Computed values

gaseous MoCp2, name: bis(cyclopentadienyl)molybdenum; ωB97X-D3(BJ); ZPE 4.585 eV
gaseous Cu(allyl)2⁺, singlet, cation of: bis(allyl)copper; ωB97X-D3(BJ); ZPE 3.889 eV
gaseous CuH⁺, doublet, cation of: copper monohydride; ωB97X-D3(BJ); ZPE 0.101 eV; harmonic wavenumber (ω_e) 1625 cm^-1
gaseous CoCl(CO)⁻, doublet, anion of: carbonylchlorocobalt; ωB97X-D3(BJ); ZPE 0.248 eV; harmonic wavenumber of the lowest-frequency vibration 85 cm^-1; highest harmonic frequency 1956 cm^-1
gaseous CuF(NH2)⁺, triplet, cation of: amidofluorocopper; ωB97X-D3(BJ) (remark: a ground state's spin is unsure); ZPE 0.711 eV; harmonic wavenumber of the lowest-frequency vibration 151 cm^-1; highest harmonic frequency 3532 cm^-1
gaseous RhMeCl⁺, triplet, cation of: chloro(methyl)rhodium; ωB97X-D3(BJ); ZPE 0.999 eV; harmonic wavenumber of the lowest-frequency vibration 109 cm^-1; highest harmonic frequency 3228 cm^-1
gaseous GaMe2(vinyl), name: dimethyl(vinyl)gallium; ωB97X-D3(BJ); ZPE 3.090 eV
gaseous Ru(chd)(CO), name: carbonyl(1,3-cyclohexadiene)ruthenium; ωB97X-D3(BJ); ZPE 3.659 eV
gaseous Si(OMe)⁺, singlet, cation of: methoxosilicon; ωB97X-D3(BJ); ZPE 1.165 eV; harmonic wavenumber of the lowest-frequency vibration 185 cm^-1; highest harmonic frequency 3225 cm^-1
gaseous Cr(CO)6, name: hexacarbonylchromium; ωB97X-D3(BJ); ZPE 1.408 eV
gaseous InHMeCl⁻, doublet, anion of: chlorohydrido(methyl)indium; ωB97X-D3(BJ); ZPE 1.112 eV; harmonic wavenumber of the lowest-frequency vibration 44 cm^-1; highest harmonic frequency 3132 cm^-1
gaseous SnCl2(NH2)⁻, singlet, anion of: amidodichlorotin; ωB97X-D3(BJ); ZPE 0.719 eV; harmonic wavenumber of the lowest-frequency vibration 34 cm^-1; highest harmonic frequency 3596 cm^-1
gaseous IrF2⁺, quintet, cation of: iridium difluoride; ωB97X-D3(BJ); ZPE 0.113 eV
gaseous GaH(NH2)2, name: diamidohydridogallium; ωB97X-D3(BJ); ZPE 1.559 eV; harmonic wavenumber of the lowest-frequency vibration 118 cm^-1; highest harmonic frequency 3737 cm^-1
gaseous ZnCl(NC4H8), name: chloro(pyrrolidino)zinc; ωB97X-D3(BJ); ZPE 3.289 eV
gaseous SbCl2(NMe2), name: dichloro(dimethylamido)antimony; ωB97X-D3(BJ); ZPE 2.316 eV